Calculated properties

Formula	Case	Functional	Remark	Result
amorphous indium gallium zinc oxide with an atomic ratio of In:Ga:Zn = 4:1:1	O atom (bonded to 1 In and 3 Ga; 3.61 Å from the defect) at interstitial H (charge +1; as a hydroxyl; nearest metals Zn at 2.4 Å, Ga at 2.5 Å, In at 2.6 Å, In at 2.8 Å and In at 2.9 Å)	r2SCAN	such values missed their lab check; a learned potential made the glass	¹⁷O quadrupolar coupling constant C_Q -3.30 MHz; EFG asymmetry parameter η 0.85
one C atom on free-standing graphene with a divacancy rebuilt as three pentagons and three heptagons	-	r2SCAN+rVV10	r2SCAN+rVV10 missed the one such barrier measured; bonds of the sheet break open; may not be converged; changing places with one of the sheet's atoms may be far easier	TS energy for crossing the sheet (free-atom reference) -4.09 eV; relative energy of the penetration transition state, pristine-sheet adatom reference -3.09 eV
wz-BeO with a cation-site Zn concentration of 25%	zero stress, one Be₃₆Zn₁₂O₄₈ SQS supercell, coherent switching path through the planar layered-hexagonal structure	r2SCAN+rVV10	this method missed its lab check; real films switch at far lower fields	intrinsic coercive field for forward switching, from the steepest slope of the energy path 40.0 MV/cm; backward-switching intrinsic Ec, from the steepest gradient of the energy–polarization path 39.3 MV/cm
sphalerite-type Al₀.₇₅Sc₀.₂₅N with Ca and Si occupying 4.17% and 4.17% of the cation sublattice, respectively	zero external stress, random alloy modelled by one Al₃₂Sc₁₂Si₂Ca₂N₄₈ SQS	r2SCAN+rVV10	-	effective number of nearest neighbors of Al 4.0; d_mean(Al), bond length 1.911 Å; effective number of nearest neighbors of Sc 3.9; d_mean(Sc), bond length 2.060 Å; effective number of nearest neighbors of Ca 4.0; d_mean(Ca), bond length 2.225 Å
orthorhombic germanium monoselenide	Pdᵢ	r2SCAN+rVV10	the spin is unsure; a lower state may be missing	N_unpaired (q = +2) 0.0; N_unpaired (q = +1) 1; N_unpaired (q = 0) 0.0; m_loc(Pd), q = +1, PAW-sphere projection 0.20 Bohr magnetons
Mo(110) with no preadsorbed species	band of the wag of CH2 bonded to C and three Mo (one mode per cell) at the reacting site before the step Et* → CH2=CH2* + H* (earlier: Et is adsorbed alone), lateral cell size 1.1 nm²	rev-vdW-DF2	not checked against measurements	IR band intensity per simulation cell (electric field along the surface normal) 1.7 km/mol
α-quartz SiO2(0001) with 9.7 geminal silanols per nm²	ordered monolayer of the aminosilane C10H16F9NSi (O-H* + R-SiMe2(NMe2) → O-SiMe2R* + HNMe2, R = 1H,1H,2H,2H-perfluorohexyl), 1.95 molecules per nm², 2 per cell	rev-vdW-DF2	not checked against measurements	ΔE_rxn per molecule (vs uncoated surface + gas, negative if favourable) -0.86 eV; area-normalized reaction energy with respect to the uncoated substrate and the vapor (negative values favorable) -1.7 eV/nm²
missing In atom near the interface of an Al₂O₃ film on In₀.₅Ga₀.₅As(110)	2.6 Å toward the In₀.₅Ga₀.₅As interior from interface 2, at the lower (110) face of In₀.₅Ga₀.₅As against Al₂O₃, 4 As neighbour shell	HSE06	one site in one model; this method missed its lab check	one third of the trace of the 75As hyperfine tensor A, atom with the most spin, charge state 0 523.1 MHz
solution-phase oxidation of the Si-Si linkage of SiF₃-Si(SiH₃)(GeH₃)₂ (a molecular cluster representing SiGe) by HO₂⁻ in water	extra explicit H2O: 3, etchant: 1 mol/L, reaction type: multistep oxidation	ωB97M-V/SMD//B3LYP-D4	this method missed its lab check	ΔG‡ at 25 °C (maximum rise in G from the reactants or any prior minimum) 39.4 kJ/mol; log10 of the reaction rate per bond in 1/s from the Eyring equation at 25 °C with 1 M etchant 5.9
bare, unpassivated (001) surface of the monoclinic polymorph of HfO₂	C atom (bonded to 3 C and Ru) of intact adsorbed Ru(EtCp)2, areal coverage of 0.95 per square nanometer	r2SCAN+rVV10	the surface is metastable, as it has a lower form; partly dissociated, with a bond stretched by over 18%; a bond of the surface opens	minimum bond distance r_min(C–C) 1.44 Å; d_max(C–C) 1.50 Å; C-Ru bond distance 2.11 Å; height z (z = 0 at the top heavy atom of the adsorbate-free surface) 3.6 Å
a regular Si-Si bond with added OH near the interface of SiO2 on Si0.75Ge0.25(001) strained to Si	1.6 Å into the Si0.75Ge0.25 from interface 1	r2SCAN	one site in one model; this method missed its lab check	O-H bond distance, charge state +1 1.012 Å; harmonic O-H bond-stretching frequency, q = +1 2840 cm⁻¹; anharmonic O–H stretch-mode frequency at charge state +1 2359 cm⁻¹; harmonic O-D stretch wavenumber at charge state +1 2067 cm⁻¹; ν_anh(O-D), charge +1 1825 cm⁻¹
reaction AlH(CH3)2* → AlH(CH3)* + CH3* on Al-terminated RuAl(100) precovered with 3.1 (Cp) per nm²	simulation cell of 1.61 nm² in the surface plane	optB88-vdW//rev-vdW-DF2	the same calculation in rev-vdW-DF2 missed its lab check on clean surfaces' barriers; any barrier to entering the layer is left out; no saddle, and the path may rise further	E_max(proposed path) − E(gas-phase reactant) -0.52 eV